Computed values

Hf₂Te₃(0001) slab in P6₃/mmc, No. 194 | r2SCAN+rVV10 | surface energy γ 0.17 J m-2
Ta₄Li₂O₁₁(112̄0) slab in R3̄c, No. 167 | r2SCAN meta-GGA | surface energy γ 1.11 J m-2
TaFeCa₂O₆(121̄) slab in P2₁/m, No. 11 | r2SCAN meta-GGA | surface energy γ 1.12 J m-2
GaNb₃N(001) slab in Cmcm, No. 63 | r2SCAN meta-GGA | surface energy γ 2.37 J m-2
Ga₂CuAgTe₂Se₂(111̄) slab in C2, No. 5 | r2SCAN+rVV10 | surface energy γ 0.50 J m-2
ZrAg₃Te₄(111) slab in P4̄3m, No. 215 | r2SCAN meta-GGA | surface energy γ 0.39 J m-2
Au2HfIn in Fm-3m, (331) surface | DFT (PBEsol) (remark: perhaps lowered by a distortion) | surface energy γ 1.17 J m-2
ZrSc₈N₆(011̄8) slab in R3̄, No. 148 | r2SCAN meta-GGA | surface energy γ 2.23 J m-2
Sn₄NiEr(171) slab in Cmmm, No. 65, no spin | r2SCAN meta-GGA (remark: perhaps lowered by a distortion) | surface energy γ 0.74 J m-2
Fe₃Ta₂Ge(202̄1) slab in P6₃/mmc, No. 194 | r2SCAN meta-GGA | surface energy γ 2.60 J m-2
CdSb₂S₄(101̄) slab in C2/m, No. 12 | r2SCAN meta-GGA | surface energy γ 0.15 J m-2
L10-ordered GaMn(100) slab | r2SCAN meta-GGA | surface energy γ 1.51 J m-2
NbYCa₂O₆(113̄) slab in P2₁/c, No. 14 | r2SCAN meta-GGA | surface energy γ 1.22 J m-2
Cr₄MnMgO₈(100) slab in F4̄3m, No. 216 | r2SCAN+U | surface energy γ 1.59 J m-2
Ga₃CuAs₂Se₂(001) slab in P4̄m2, No. 115 | r2SCAN meta-GGA (remark: may be polar) | surface energy γ 1.04 J m-2
TaGeSi(0001) slab in P3₂12, No. 153 | r2SCAN meta-GGA | surface energy γ 2.15 J m-2
HfScGe₄(100) slab in Amm2, No. 38 | r2SCAN meta-GGA | surface energy γ 1.27 J m-2
LaHI₂(0001) slab in P6₃/mmc, No. 194 | r2SCAN+rVV10 | surface energy γ 0.11 J m-2
AlLa₃O(100) slab in Pm3̄m, No. 221 | r2SCAN meta-GGA | surface energy γ 0.89 J m-2
Zr6FeBi2 in P-62m, (10-10) surface | r2SCAN meta-GGA | surface energy γ 1.20 J m-2
Nb₃NiS₆(0001) slab in P6₃22, No. 182 | r2SCAN meta-GGA | surface energy γ 0.54 J m-2
Ta6Ga5 in P63/mmc, (10-11) surface | r2SCAN meta-GGA | surface energy γ 2.14 J m-2
InPF₆(101̄0) slab in R3̄, No. 148 | r2SCAN+rVV10 | surface energy γ 0.20 J m-2
Zr₄HfC₄(001) slab in I4/m, No. 87 | r2SCAN meta-GGA | surface energy γ 1.73 J m-2